A V_O center in monoclinic Li2B6O9F2 (space group Cc) (position 4a, x/a = 0.25, y/b = 0.31, z/c = 0.57) was studied in DD-RSH-CAM, where its E(+2/0) - E_VBM equals 5.99 eV and its E_CBM - E(+2/0) equals 5.31 eV. A V_S center in wurtz-stannite Cu2MgSiS4 (position 2a, x/a = 0, y/b = 0.36, z/c = 0.89) was studied in r²SCAN with HSE06 band edges (remark: further charges may be stable), where its E(+2/0) - E_VBM equals 0.49 eV, its E_CBM - E(+2/0) equals 2.57 eV, its E(0/-1) - E_VBM equals 2.25 eV, its E_CBM - E(0/-1) equals 0.81 eV, its E(-1/-2) - E_VBM equals 2.70 eV and its E_CBM - E(-1/-2) equals 0.37 eV. Within HSE06, a Cl_O center in monoclinic lanthanum pyrosilicate (space group C2/m) (8j, frac. coords. 0.23 0.14 0.23) is found to have an E(+1/-1) - E_VBM of 4.68 eV and an E_CBM - E(+1/-1) of 1.54 eV. Within HSE06, a H_i center in orthorhombic strontium zincate (space group Pnma) is found to have an E(+1/-1) - E_VBM of 3.47 eV and an E_CBM - E(+1/-1) of 0.38 eV. A Sm_K center in tetragonal K2MgH4 (space group I4/mmm) was studied in r²SCAN with HSE06 band edges (remark: 4f levels left out), where its E(+2/+1) - E_VBM equals 3.50 eV, its E_CBM - E(+2/+1) equals 1.01 eV, its E(+1/0) - E_VBM equals 3.90 eV and its E_CBM - E(+1/0) equals 0.61 eV. Within r²SCAN with HSE06 band edges, F on O's site in SrSnTeO6 (space group P312) is found to have an E(+1/0) - E_VBM of 3.48 eV, an E_CBM - E(+1/0) of 1.11 eV, an E(0/-1) - E_VBM of 3.59 eV and an E_CBM - E(0/-1) of 1.00 eV. Within r²SCAN with HSE06 band edges, a Mg_Y center in zircon-type yttrium orthoarsenate (remark: further charges may be stable) is found to have an E(0/-1) - E_VBM of 1.50 eV and an E_CBM - E(0/-1) of 4.61 eV. A Sb_i center in cubic ordered GaSb0.125As0.875 (space group F-43m) was studied in HSE06, where its E(+1/0) - E_VBM equals 0.14 eV and its E_CBM - E(+1/0) equals 0.77 eV. Within DD-RSH-CAM, interstitial S in Ag2TeS3 (space group Cc) is found to have an E(+1/0) - E_VBM of 0.78 eV, an E_CBM - E(+1/0) of 1.80 eV, an E(0/-1) - E_VBM of 1.93 eV, an E_CBM - E(0/-1) of 0.65 eV, an E(-1/-2) - E_VBM of 2.44 eV and an E_CBM - E(-1/-2) of 0.15 eV. Within r²SCAN+rVV10 with HSE06 band edges, a V_H center in triclinic C8H14ClGaN6S2 (space group P-1) (2i site at (0.22, 0.23, 0.76)) is found to have an E(+1/0) - E_VBM of 0.13 eV, an E_CBM - E(+1/0) of 2.14 eV, an E(0/-1) - E_VBM of 1.88 eV and an E_CBM - E(0/-1) of 0.39 eV. Within r²SCAN with HSE06 band edges, a V_Ba center in monoclinic BaSc2Si3O10 (space group P2_1/m) is found to have an E(-1/-2) - E_VBM of 1.99 eV and an E_CBM - E(-1/-2) of 4.85 eV. Interstitial H in InAlN2 (space group Pna21) was studied in r²SCAN with HSE06 band edges, where its E(+1/0) - E_VBM equals 2.75 eV and its E_CBM - E(+1/0) equals 0.03 eV.